Calculated properties

HSE06-D3(BJ)//r2SCAN+rVV10 predicts that the etch step (*N)2(*NH)Si(NH2) + HCl(g) → (*N)(*NH)SiCl(NH2) + *NH (HCl breaking the Si-N back bond (to *N)) on NH2/NH-terminated a-Si3N4 (4.3 NH2 nm⁻², 4.3 NH nm⁻²) (at the silicon atom originally bound to nitrogen at 1.71, 1.71, 1.81 and 1.85 Å, with the 1.85 Å bond being cleaved, 1.16 nm² slab model) (remark: its edge-sharing tetrahedra may be unusually reactive; one patch of a glass that a learned potential made; one site of one small amorphous model; the surface is metastable, as it has a lower form) has a calculated electronic band gap of the thin slab model at the end of the step, including surface states, with any evolved gas removed of 4.64 eV, an E_HOMO − E_vac of the slab (after the step, any gaseous product desorbed) of -5.63 eV and a vacuum-aligned lowest unoccupied level of the product slab, free of gaseous products of -0.99 eV.
HSE06-D3(BJ)//r2SCAN+rVV10 gives the etch step *Ga + *NH2 + HF(g) + NH3(g) → *Ga-F + NH3(g) + NH3(g) (HF turning NH2 into NH3, with NH3 as the proton's relay) on GaN(10-10), with one NH2 on each top Ga and one H on each top N (0.99 nm² cell) a calculated thin-slab bandgap (before the etch step, surface states included) of 3.57 eV, a vacuum-referenced highest occupied eigenvalue of the slab prior to the step of -5.73 eV, a lowest unoccupied level of the slab relative to the vacuum level before reaction of -2.15 eV, a calculated electronic band gap of the thin slab model at the end of the step, including surface states, with any evolved gas removed of 3.57 eV, an E_HOMO − E_vac of the slab (after the step, any gaseous product desorbed) of -6.06 eV and a vacuum-aligned lowest unoccupied level of the product slab, free of gaseous products of -2.48 eV.
HSE06-D3(BJ)//r2SCAN+rVV10 gives the reaction AlCl3 → AlCl2* + Cl* (dissociative adsorption) on bare monoclinic HfO2(-111) (A_cell = 1.31 nm²) (remark: the saddle covers only a later part of the step) a calculated thin-slab band gap with surface states for the activated complex of 5.52 eV.
HSE06-D3(BJ)//r2SCAN+rVV10 gives the etch step (*N)(*O)2SiF + HF(g) → (*N)(*O)SiF2 + *OH (HF breaking the Si-O back bond) on amorphous Si2N2O with 1.7 NH2, 3.4 OH and 3.4 NH per nm² (at the Si that starts bonded to F at 1.59, O at 1.62, O at 1.62 and N at 1.70 Å, whose 1.62 Å bond breaks, 1.18 nm² cell) (remark: its edge-sharing tetrahedra may be unusually reactive; one patch of a glass that a learned potential made; one site of one small amorphous model; the surface is metastable, as it has a lower form) a calculated post-reaction thin-slab bandgap (products adsorbed, surface states included) of 5.28 eV.